First-principles data

Q: What does PBE0-D3(BJ)//ωB97X-D3(BJ) give for the gas-phase ion-pair formation e⁻ + SiCl2(py) → SiCl(py)⁺ + Cl⁻ + e⁻ (py: pyridine) (remark: not checked against measurements)?
A: The thermochemical onset at 0 K is 6.50 eV.

Q: What does transition-state theory on r²SCAN+rVV10 give for the reaction Ru(EtCp)2 → C14H17Ru* + H* (by C-H scission; Ru(EtCp)2 = bis(ethylcyclopentadienyl)ruthenium) on clean Ru(0001) (1.01 nm² supercell, gas pressure 10 Pa) (remark: this method missed its lab check on sticking probabilities; a higher saddle may lie on the way; crowded by its periodic images; the adsorbed molecule has a nearly broken bond)?
A: The Arrhenius activation energy of the reaction from the adsorbed state at 250 °C is 0.17 eV, the lg(A/s⁻¹) for the forward reaction of the adsorbed reactant, T = 250 °C is 13.0 and the log10 of the surface reaction rate constant relative to the adsorbed state, k in s⁻¹, T = 250 °C is 11.3.

Task: estimate the r²SCAN on r²SCAN+rVV10 geometries result for a C atom (bonded to 2 O and C) of intact adsorbed acetic acid on dehydrated amorphous SiO2 with strained, exposed Si sites and 1.4 free OH/nm² (surface concentration Γ = 0.69 nm⁻²) (remark: one small patch, and a learned potential made the glass; the surface is metastable, as it has a lower form; at best metastable, as a reacted form is lower; less sure, as electrons probably drifted into a level that the hole pulls down).
Answer: C Bader charge (core-hole state, incl. hole charge) 0.47 e and adsorbate Bader electron gain in the core-hole state (overstates charge transfer) 0.31

Task: estimate the r²SCAN result for off-center Cl on the Zr site in AlZr3 (Pm-3m).
Answer: relaxation volume in a 216-site supercell 1.5 Å3, distance from the point-defect atom to the closest zirconium atom 2.63 Å and Cl defect-atom offset from the site center, Δr 0.68 Å